[r2SCAN] Ba₂ScTaO₆ (space group No. 123) (remark: doubtful): directional harmonic mean hole mass ⟨1/mh*⟩⁻¹ = 0.840 m₀
[r2SCAN] Pb₃Ge₂SeTe₄ (space group No. 160): directional harmonic mean hole mass ⟨1/mh*⟩⁻¹ = 0.080 m₀
[r2SCAN0] BeCdGeTe₄ (space group No. 82): calculated direct band gap = 2.447 eV
[r2SCAN+D3(BJ)-ATM] GaAl₂As₃ (space group No. 36): volume per atom = 22.6 Å³/atom
[rev-vdW-DF2] 2H-SnS₂ (space group No. 164), +2.4% strain along [112̄0], no Poisson relaxation: strain energy per atom = 4.504 meV/atom, uniaxial stress (+ tensile, − compressive) = 2.653 GPa
[HSE06] LiAuH₂ (space group No. 166), -3% strain along [112̄0], no Poisson relaxation: calculated Eg = 0.61 eV
[PBEsol] Mg3Zn2O5 (space group Immm), at 4 GPa: volume per atom = 9.3 Å³/atom
[PBEsol] BaSr₂Ca₃Mg₆ (space group No. 12): volume per atom = 33.3 Å³/atom